| Formula | Symmetry | Functional | Result |
|---|---|---|---|
| tetragonal AlTi4N5 | I4/mmm, #139 | DFT (r2SCAN) | width of the energy window where the principal components of Re ε differ in sign 0.10 eV; C* value in CIELAB colour space 52; L* 83; a* -2; b* 52; smallest principal plasma frequency ħω_p 3.42 eV |
| orthorhombic ordered CaGe0.5Si1.5 | Imm2, #44 | DFT (r2SCAN) | width of the energy window where the principal components of Re ε differ in sign 0.00 eV; C* value in CIELAB colour space 11; L* 73; a* 10; b* 6; smallest principal plasma frequency ħω_p 3.10 eV |
| rhombohedral PtTe | R-3m, #166 | DFT (r2SCAN) | width of the energy window where the principal components of Re ε differ in sign 0.00 eV; C* value in CIELAB colour space 7; L* 83; a* -2; b* 6; smallest principal plasma frequency ħω_p 5.03 eV |
| YSc6Se8 | P63mc | DFT (r2SCAN) | width of the energy window where the principal components of Re ε differ in sign 0.00 eV; C* value in CIELAB colour space 29; L* 46; a* 27; b* -11; smallest principal plasma frequency ħω_p 1.31 eV |
| La4InO3 | P63/mmc | DFT (r2SCAN) | width of the energy window where the principal components of Re ε differ in sign 0.00 eV; C* value in CIELAB colour space 12; L* 77; a* 1; b* 12; smallest principal plasma frequency ħω_p 1.80 eV |
| Zr13Re2 | I4/m | DFT (r2SCAN) | width of the energy window where the principal components of Re ε differ in sign 0.00 eV; C* value in CIELAB colour space 2; L* 77; a* 2; b* 0.0; smallest principal plasma frequency ħω_p 2.28 eV |
| CuAu3Ga4Al4 | P-43m | DFT (r2SCAN) | width of the energy window where the principal components of Re ε differ in sign 0.00 eV; C* value in CIELAB colour space 16; L* 71; a* 7; b* -14; smallest principal plasma frequency ħω_p 6.73 eV |
| Zr2CCl2 | P-3m1 | DFT (r2SCAN) | width of the energy window where the principal components of Re ε differ in sign 1.10 eV; C* value in CIELAB colour space 20; L* 63; a* 13; b* 16; smallest principal plasma frequency ħω_p 0.19 eV |
| PdAl3O6H2 | P-3m1 | DFT (r2SCAN) | width of the energy window where the principal components of Re ε differ in sign 0.77 eV; C* value in CIELAB colour space 3; L* 39; a* 2; b* -2; smallest principal plasma frequency ħω_p 0.02 eV |
| tetragonal Ca4TlSn3 | P4/mmm, #123 | DFT (r2SCAN) | width of the energy window where the principal components of Re ε differ in sign 0.00 eV; C* value in CIELAB colour space 23; L* 84; a* 1; b* 23; smallest principal plasma frequency ħω_p 5.61 eV |
| orthorhombic Ag4Br | Cmcm, #63 | DFT (r2SCAN) | width of the energy window where the principal components of Re ε differ in sign 1.36 eV; C* value in CIELAB colour space 8; L* 72; a* 4; b* 7; smallest principal plasma frequency ħω_p 0.82 eV |
| tetragonal Na4Cu2GeSbS2 | I4/mmm, #139 | DFT (r2SCAN) | width of the energy window where the principal components of Re ε differ in sign 0.98 eV; C* value in CIELAB colour space 22; L* 73; a* 0.00; b* 22; smallest principal plasma frequency ħω_p 0.87 eV |
| trigonal V2CCl2 | P-3m1, #164 | DFT (r2SCAN) | width of the energy window where the principal components of Re ε differ in sign 0.00 eV; C* value in CIELAB colour space 7; L* 64; a* 7; b* 1; flat-surface solar absorptance 63 % |
| rhombohedral Nb3WTe7Se | R3m, #160 | DFT (r2SCAN) | width of the energy window where the principal components of Re ε differ in sign 0.00 eV; C* value in CIELAB colour space 4; L* 71; a* -4; b* 1; smallest principal plasma frequency ħω_p 0.70 eV |
| Pd16S7 | I-43m | DFT (r2SCAN) | width of the energy window where the principal components of Re ε differ in sign 0.00 eV; C* value in CIELAB colour space 8; L* 73; a* -2; b* 7; smallest principal plasma frequency ħω_p 1.89 eV |
| cubic NbMo2Al | Fm-3m, #225 | DFT (r2SCAN) | width of the energy window where the principal components of Re ε differ in sign 0.00 eV; C* value in CIELAB colour space 3; L* 77; a* 2; b* -1; smallest principal plasma frequency ħω_p 5.40 eV |
| trigonal CaZrTiN3 | P3m1, #156 | r2SCAN+rVV10 | width of the energy window where the principal components of Re ε differ in sign 0.24 eV; C* value in CIELAB colour space 7; L* 54; a* -6; b* 0.0; smallest principal plasma frequency ħω_p 2.60 eV |
| rhombohedral PtTe6 | R-3, #148 | r2SCAN+rVV10 | width of the energy window where the principal components of Re ε differ in sign 0.00 eV; C* value in CIELAB colour space 2; L* 92; a* 0.00; b* 2; smallest principal plasma frequency ħω_p 5.59 eV |
| MoAl2 | P6222 | DFT (r2SCAN) | width of the energy window where the principal components of Re ε differ in sign 0.00 eV; C* value in CIELAB colour space 23; L* 68; a* 23; b* 3; smallest principal plasma frequency ħω_p 2.41 eV |
| hexagonal Li2Cu3Al | P63/mmc, #194 | DFT (r2SCAN) | width of the energy window where the principal components of Re ε differ in sign 0.00 eV; C* value in CIELAB colour space 12; L* 91; a* -2; b* 12; smallest principal plasma frequency ħω_p 4.69 eV |
| orthorhombic Pd2CuZn2Al | P212121, #19 | DFT (r2SCAN) | width of the energy window where the principal components of Re ε differ in sign 0.00 eV; C* value in CIELAB colour space 8; L* 81; a* 2; b* 8; smallest principal plasma frequency ħω_p 3.86 eV |
| cubic MgPtIn | F-43m, #216 | DFT (r2SCAN) | width of the energy window where the principal components of Re ε differ in sign 0.00 eV; C* value in CIELAB colour space 12; L* 90; a* 0.00; b* 12; smallest principal plasma frequency ħω_p 7.21 eV |
| rhombohedral AuHgIn | R-3m, #166 | DFT (r2SCAN) | width of the energy window where the principal components of Re ε differ in sign 0.00 eV; C* value in CIELAB colour space 1; L* 92; a* -1; b* -1; smallest principal plasma frequency ħω_p 7.10 eV |
| Li4MgZn12Ga12 | I-43m | DFT (r2SCAN) | width of the energy window where the principal components of Re ε differ in sign 0.00 eV; C* value in CIELAB colour space 1; L* 91; a* 0.00; b* -1; smallest principal plasma frequency ħω_p 4.16 eV |